crystal; space group; system; method; remark; result; experiment
strontium disilicide; P-3m1, No. 164; -; r2SCAN; -; "ρ0λ averaged over transport directions 40.13 10⁻¹⁶ Ω m²; ab-plane ρ × λ 35.05 10⁻¹⁶ Ω m²; ρ × λ parallel to the c axis 56.50 10⁻¹⁶ Ω m²; Poisson's ratio (Voigt–Reuss–Hill average) 0.234; polycrystalline longitudinal sound velocity 5.744 km/s; S-wave velocity of the polycrystalline material 3.386 km/s"; -
SnSiGe2; P-4m2; -; rSCAN; -; volume per atom 25 Å³/atom; -
LiZn3; P6_3/mmc, No. 194; -; PBEsol; -; volume per atom 13 Å³/atom; -
TaRu2Al; P4/mmm; -; PBEsol; -; θD from the mean sound velocity 449.4 K; -
2H-zinc sulphide; -; 10 GPa; HSE06@PBE; -; calculated Eg (direct) 3.995 eV; ZnS (2H, P63mc) at ambient pressure: band gap = 3.91 eV (2 K, gap at Gamma)
hexagonal tungsten carbide; P-6m2, No. 187; -; SevenNet-0 (machine-learned potential); without LO-TO splitting; highest Γ-point phonon frequency 467 1/cm; -
6H-silicon carbide; -; uniaxial [0001] strain of +1.5%; PBE; -; hole effective mass (harmonic mean over directions) 0.733 m_0; SiC (6H, P63mc): hole mass = 1 m_e (p-type, Hall measurements)
HfSiC2; P-4m2, No. 115; -; PET-OMat-S+D3(BJ) (machine-learned potential); -; "elastic stiffness constant C11 319.1 GPa; elastic stiffness constant C12 59.06 GPa; elastic stiffness constant C13 131.3 GPa; elastic stiffness constant C33 284.8 GPa; elastic stiffness constant C44 -11.10 GPa"; -